Computed values

Within PBEsol, Ir2FeHf (space group No. 123) is found to have a longitudinal speed of sound in a polycrystal of 4.813 km/s, a transverse speed of sound in a polycrystal of 2.621 km/s and an elastic Debye temperature of 356.8 K.
Cu3IrZn8 (space group Pm-3m) was studied in PET-OMat-S (machine-learned potential), where its longitudinal speed of sound in a polycrystal equals 3.357 km/s, its transverse speed of sound in a polycrystal equals 1.044 km/s and its elastic Debye temperature equals 138.7 K.
WMn4Al (space group F-43m) was studied in MACE-MPA-0 (machine-learned potential), where its longitudinal speed of sound in a polycrystal equals 5.843 km/s, its transverse speed of sound in a polycrystal equals 2.901 km/s and its elastic Debye temperature equals 420.4 K.
MnFeZn2 (space group I4/mmm) (at 3 GPa) was studied in PBEsol, where its longitudinal speed of sound in a polycrystal equals 5.546 km/s, its transverse speed of sound in a polycrystal equals 2.992 km/s and its elastic Debye temperature equals 433.8 K.
Within PET-OMat-S (machine-learned potential), AlNiTcTi (space group No. 216) (keeping the TiTcPtAl lattice) is found to have a longitudinal speed of sound in a polycrystal of 5.841 km/s, a transverse speed of sound in a polycrystal of 3.272 km/s and an elastic Debye temperature of 443.4 K.
Within r²SCAN, HfMnSb2 (space group No. 164) is found to have a longitudinal speed of sound in a polycrystal of 3.810 km/s, a transverse speed of sound in a polycrystal of 2.224 km/s and an elastic Debye temperature of 256.6 K.
Within PET-OMat-S (machine-learned potential), Si3As4 (space group No. 215) is found to have a longitudinal speed of sound in a polycrystal of 5.116 km/s, a transverse speed of sound in a polycrystal of 3.112 km/s and an elastic Debye temperature of 364.8 K.
Within PBEsol, MgCd (space group R-3m) is found to have a longitudinal speed of sound in a polycrystal of 3.594 km/s, a transverse speed of sound in a polycrystal of 1.733 km/s and an elastic Debye temperature of 209.3 K.